Simulation summary

one Cs atom on free-standing monolayer GaSe with one Se vacancy in the upper face, where it lands from above, in a periodic sheet of 63 atoms by r2SCAN+rVV10 -> highest filled level relative to the vacuum (on the atom's side) -3.80 eV, lowest empty level relative to the vacuum (on the atom's side) -3.24 eV